formula & space group & system & theory & ionization energy [eV] \\
\hline
Na2MgSnTe4(110) surface & I-42m, no. 121 & - & r2SCAN+rVV10 & 4.3 \\
CsGaS2-mC16 & C2/c & (010) surface & r²SCAN & 4.9 \\
Na2HgS2(100) surface & Pbca, no. 61 & - & r2SCAN+rVV10 & 4.6 \\
RbSH & P21/m & (001) surface & r²SCAN & 4.6 \\
HfH2Te(11-20) surface & R3m, no. 160 & - & r2SCAN+rVV10 & 5.0 \\
magnesium hydroxyfluoride(001) surface & Pnma, no. 62 & - & r²SCAN & 6.8 \\
Sb3Se4(201) surface & C2/m, no. 12 & - & r2SCAN+rVV10 & 4.9 \\
TaSbO4(1-20) surface & P-1, no. 2 & - & r²SCAN & 6.7 \\
Mg2WO5(110) surface & Cmcm, no. 63 & - & r²SCAN & 6.7 \\
LiGeTe2(100) surface & P-1, no. 2 & - & r²SCAN & 4.7 \\
PtGeS(010) surface & Pca21, no. 29 & - & r2SCAN+rVV10 & 5.9 \\
Ga2MoO6(110) surface & P42/mnm, no. 136 & - & r²SCAN & 7.7 \\
HfSnO4(111) surface & P2/c, no. 13 & - & r²SCAN & 7.2 \\
CdAlAsSe & Pca21 & (010) surface & r²SCAN & 5.5 \\
ZnBe3Te4(11-20) surface & R3m, no. 160 & - & r²SCAN & 5.5 \\
BaBiO(BO3) & Pnma, no. 62 & (101) surface plane & r2SCAN+rVV10 & 5.8 \\
CaAgSb(210) surface & Pnma, no. 62 & - & r²SCAN & 4.2 \\
CdSiBi2(110) surface & I-42d, no. 122 & - & r2SCAN+rVV10 & 4.4 \\
ordered InAs0.5P0.5(110) surface & I-42d, no. 122 & - & r2SCAN+rVV10 & 5.3 \\
orthorhombic perovskite calcium hafnate(001) surface & - & - & r2SCAN+rVV10 & 6.2 \\
CrSCl & Pmmn & (001) surface & r2SCAN+rVV10 & 6.8 \\
SnIrTe(100) surface & P21/c, no. 14 & - & r2SCAN+rVV10 & 5.1 \\
Al8SiO14(110) surface & Pmc21, no. 26 & - & r2SCAN+rVV10 & 6.5 \\
pyrite-type zinc peroxide(100) surface & - & - & r²SCAN & 5.4 \\